DFT results

With LAK on r2SCAN geometries, we obtain for crystalline germanium (Fd-3m) doped to 1.4×10²¹ cm⁻³ with substitutional indium (3.12 atomic percent) (neutral dopants in a periodic supercell, undoped r2SCAN lattice parameters, without SOC, CBM taken at L) (remark: not checked against measurements) an rms hole–defect scattering matrix element of the dopant multiplied by supercell volume Ω, for q = 0.78 Å⁻¹ at 0.40 eV from the valence band maximum of 130 eV Å³.
With TASK on r2SCAN geometries, we obtain for InAs (F-43m) at a substitutional Cd doping level of 5.6×10²⁰ cm⁻³ (In-site dopant fraction x = 3.12%) (ordered doping with neutral centers, lattice parameters constrained to undoped r2SCAN+rVV10 values, excluding spin-orbit coupling) (remark: not checked against measurements) an rms hole–defect scattering matrix element of the dopant multiplied by supercell volume Ω, for q = 0.52 Å⁻¹ at 0.24 eV from the valence band maximum of 54 eV Å³.